When Er on Ge's site in diamond-cubic Ge (space group Fd-3m) is calculated with DD-RSH-CAM, the distance from the Er atom to its nearest neighbour, Ge (charge -1) is 2.79 Å and the displacement of the Er atom from the lattice site (charge -1) is 1.15 Å.